| Formula | Symmetry | Method | Formation enthalpy [eV atom⁻¹] |
|---|---|---|---|
| Ta7C3 | P6_3 | r2SCAN | -0.53 |